| formula | symmetry | theory | N–neighbour distance averaged over the 2 closest atoms [Å] | C–neighbour distance averaged over the 2 closest atoms [Å] |
|---|---|---|---|---|
| monoclinic C1 Ge2 La2 N1 Zn4 | C2/m | r2SCAN | 1.977 | 1.974 |